{"formula": "AlCs2H5", "sg": "P4/mmm, #123", "xc": "DFT (PBEsol)", "electron effective mass [m_e]": 0.51}
{"formula": "Pt2ZnGa2", "sg": "P-3m1", "xc": "DFT (PBEsol)", "volume [Å³/atom]": 16}
{"formula": "Ni7Ir", "sg": "Fm-3m, #225", "xc": "HSE06 hybrid DFT", "lowest optical phonon at the zone centre (negative if imaginary) [cm⁻¹]": 103.2}
{"formula": "Al2Ga4As5P", "sg": "Cm, #8", "xc": "DFT (PBEsol)", "electron effective mass [m_e]": 0.11}
{"formula": "Ga3InN3As", "sg": "P3m1, #156", "xc": "r2SCAN meta-GGA", "lattice constant a [Å]": 3.456, "lattice constant c [Å]": 11.54, "density [g/cm³]": 6.129, "mean distance to the nearest neighbour [Å]": 2.042}
{"formula": "PdPt4La", "sg": "P-6m2, #187", "xc": "SG4", "lowest optical phonon at the zone centre (negative if imaginary) [cm⁻¹]": 45.47}
{"formula": "InZnNbHf", "sg": "P4mm, #99", "xc": "DFT (PBEsol)", "elastic constant C13 [GPa]": 91.99, "elastic constant C33 [GPa]": 194.5, "elastic constant C44 [GPa]": 93.82, "Poisson's ratio (Hill average)": 0.302, "longitudinal speed of sound in a polycrystal [km/s]": 4.500, "transverse speed of sound in a polycrystal [km/s]": 2.398}
{"formula": "GeSi3", "sg": "P3m1, #156", "case": "+2.4% biaxial strain in the (0001) plane", "xc": "PBEsol on HSE06 bands with spin–orbit coupling", "electron mobility at 300 K (mean over directions) [cm²/(V s)]": 648.0, "electron mobility at 300 K (in the strained plane, on average) [cm²/(V s)]": 885.4}